Computed values

rhombohedral B1 Ca2 I1 N2 in R-3m, #166; GLLB-SC; calculated Eg (direct) 5.161 eV
monoclinic As1 Sb1 Se1 Te2 in C2/m, #12; HLE17; calculated Eg (direct) 0.525 eV